Computed values

PBEsol predicts that a Co$_{i}$ center in theta-Al$_2$O$_3$ (most stable configuration on the diffusion path) (remark: a rival form or path lies close; not checked against measurements) has a relaxation volume of the defect with charge 0 of 11.9 Å³.